Calculated properties

Compound  Space group  Method  V/N [Å^3/atom]
In2AlGaPAs3  Cm  HSE06  25